Calculated properties

formula  space group  case  theory  remark  result
MgAgZn2Te4  Ama2  -  rev-vdW-DF2  -  D(E) averaged from about 0.4 eV below to about 0.4 eV above EF 0.404 states/eV per atom
WCrNi6  Pmm2  -  r2SCAN  -  D(E) averaged from about 0.4 eV below to about 0.4 eV above EF 0.837 states/eV per atom; maximum spin magnetic moment on a single atom 2.635 μB
NbFeIrNi  Pmmm  uud state  MS0  -  D(E) averaged from about 0.4 eV below to about 0.4 eV above EF 0.545 states/eV per atom; spin polarisation in the vicinity of the Fermi level -7.95 %; maximum spin magnetic moment on a single atom 1.668 μB; energy referenced to the calculation started from parallel spins 35.60 meV per Fe atom
ordered RhAl1.5In1.5  Pmc21  under an applied pressure of 2 GPa  r2SCAN  -  D(E) averaged from about 0.4 eV below to about 0.4 eV above EF 0.333 states/eV per atom
Rh3Co13  Cmm2  -  BEEF-vdW  -  D(E) averaged from about 0.4 eV below to about 0.4 eV above EF 1.067 states/eV per atom; spin polarisation in the vicinity of the Fermi level -36.31 %; maximum spin magnetic moment on a single atom 1.680 μB
CuAuAgIn  I-4m2  at 6 GPa  LDA  -  D(E) averaged from about 0.4 eV below to about 0.4 eV above EF 0.241 states/eV per atom
YBa2Ag3O6  P4/mmm  -  r²SCAN-L  -  D(E) averaged from about 0.4 eV below to about 0.4 eV above EF 0.119 states/eV per atom
Hf2NbSnS8  P2/m  +1% uniaxial strain along [001]  r²SCAN+D3(BJ)  -  D(E) averaged from about 0.4 eV below to about 0.4 eV above EF 0.263 states/eV per atom; energy relative to the unstrained structure 0.848 meV/atom; uniaxial stress σ (positive in tension) 1.271 GPa
HfSnSe4  P-1  -  optB88-vdW  -  D(E) averaged from about 0.4 eV below to about 0.4 eV above EF 0.314 states/eV per atom
Mn2IrRh2PtAl2  P-4m2  ordered P-4m2 structure with 33% unlike-atom pairs  r²SCAN+rVV10  -  D(E) averaged from about 0.4 eV below to about 0.4 eV above EF 0.223 states/eV per atom; spin polarisation in the vicinity of the Fermi level 54.14 %; maximum spin magnetic moment on a single atom 3.900 μB; energy per atom referenced to the P-4m2-ordered phase with 100% unlike pairs 16.17 meV/atom
In5GaN5As  P3m1  -  PBEsol  -  D(E) averaged from about 0.4 eV below to about 0.4 eV above EF 0.122 states/eV per atom
HfZrTiNi4As3P  Pm  -1% biaxial strain in the (001) plane  r2SCAN  doubtful: the average over energy may be far from the value at the Fermi level itself, and can even change the other way  D(E) averaged from about 0.4 eV below to about 0.4 eV above EF 0.366 states/eV per atom